Calculated properties

When V₄Ca₆BaO₁₇ [R3̄m, no. 166] is calculated with r2SCAN + SOC, the valence spin splitting is 0.00 meV, the valence spin splitting coefficient α is 0.00 eV Å, the conduction spin splitting is 0.00 meV and the conduction spin splitting coefficient α is 0.00 eV Å.

When Pu₂CuKCl₈ [P1̄, no. 2] is calculated with HSE06, the calculated least direct gap is 2.76 eV.

We ran r2SCAN+rVV10 on In₂SbAs [P4̄m2, no. 115] and found that its energy of formation is -0.3 eV per atom.

We ran r²SCAN on Ti6MoBi2 [P-62m] and found that its energy of formation is -0.1 eV per atom.